{"compound": "glassy Hf₂Si₂O₅N₂", "system": "one triplet O2 molecule, at one cell's bottleneck, in a ring of 6 Si, 4 N and 2 O atoms, centred 2.14 Å from the nearest atom of the undisturbed glass, closest contact O to O 2.30 Å", "method": "r2SCAN+rVV10", "remark": "a learned potential made the glass; the search can miss sites where the gas takes an electron or reacts; for the intact gas, which may also react with the glass", "jump length across the barrier [angstrom]": 3.7, "greatest start-to-end displacement of an atom of the glass matrix in the activated hop [angstrom]": 0.5, "barrier height of that single hop above the higher of its two minima, at coarser numerical settings [eV]": 0.64, "activation energy for that single hop out of the deeper well (coarser computational settings) [eV]": 1.04}
{"compound": "amorphous GeSe", "system": "one H2 molecule, at one cell's bottleneck, in a ring of 9 Ge and 4 Se atoms, centred 1.87 Å from the nearest atom of the undisturbed glass, closest contact H to Se 2.27 Å", "method": "r2SCAN+rVV10", "remark": "a learned potential made the glass", "jump length across the barrier [angstrom]": 3.9, "greatest start-to-end displacement of an atom of the glass matrix in the activated hop [angstrom]": 0.6, "barrier height of that single hop above the higher of its two minima, at coarser numerical settings [eV]": 0.16, "activation energy for that single hop out of the deeper well (coarser computational settings) [eV]": 0.47}
{"compound": "amorphous SiO_x (x = 1.75) in a supercell of composition Si₄₀O₇₀", "system": "one H2O molecule, at one cell's bottleneck, in a ring of 10 Si and 9 O atoms, centred 2.03 Å from the nearest atom of the undisturbed glass, closest contact H to O 1.68 Å", "method": "r2SCAN+rVV10", "remark": "the glass is a bond-switching model", "jump length across the barrier [angstrom]": 5.1, "greatest start-to-end displacement of an atom of the glass matrix in the activated hop [angstrom]": 0.1, "barrier height of that single hop above the higher of its two minima, at coarser numerical settings [eV]": 0.72, "activation energy for that single hop out of the deeper well (coarser computational settings) [eV]": 0.75}
{"compound": "glassy GeSe₂", "system": "one Xe atom, at one cell's bottleneck, centred 2.04 Å from the nearest atom of the undisturbed glass, closest contact Xe to Se 3.29 Å", "method": "r2SCAN+rVV10", "remark": "a learned potential made the glass; the top is approximate, as no saddle converged", "jump length across the barrier [angstrom]": 9.4, "greatest start-to-end displacement of an atom of the glass matrix in the activated hop [angstrom]": 1.2, "barrier height of that single hop above the higher of its two minima, at coarser numerical settings [eV]": 1.17, "activation energy for that single hop out of the deeper well (coarser computational settings) [eV]": 1.34}
{"compound": "glassy CaMgSi₂O₆", "system": "one N2 molecule, at one cell's bottleneck, in a ring of 1 Ca, 1 Mg, 3 Si and 5 O atoms, centred 1.49 Å from the nearest atom of the undisturbed glass, closest contact N to O 2.34 Å", "method": "r2SCAN+rVV10", "remark": "a learned potential made the glass; bonds of the glass change; a lower path may be missing", "jump length across the barrier [angstrom]": 4.1, "greatest start-to-end displacement of an atom of the glass matrix in the activated hop [angstrom]": 1.7, "barrier height of that single hop above the higher of its two minima, at coarser numerical settings [eV]": 0.50, "activation energy for that single hop out of the deeper well (coarser computational settings) [eV]": 1.92}
{"compound": "glassy La₂Si₂O₇", "system": "one triplet O2 molecule, at one cell's bottleneck, in a ring of 3 La, 2 Si and 5 O atoms, centred 1.63 Å from the nearest atom of the undisturbed glass, closest contact O to O 2.34 Å", "method": "r2SCAN+rVV10", "remark": "a learned potential made the glass; bonds of the glass change; the search can miss sites where the gas takes an electron or reacts; one of the path's saddles is unconfirmed, so the barrier may be too low; a lower path may be missing", "jump length across the barrier [angstrom]": 4.9, "greatest start-to-end displacement of an atom of the glass matrix in the activated hop [angstrom]": 1.1, "barrier height of that single hop above the higher of its two minima, at coarser numerical settings [eV]": 0.75, "activation energy for that single hop out of the deeper well (coarser computational settings) [eV]": 1.55}